Simulation summary

| crystal | case | theory | ionization potential [eV] |
|---|---|---|---|
| (1 1 0)-oriented chalcopyrite magnesium silicon phosphide surface | thickness t = 16.2 Å | r2SCAN | 5.63 |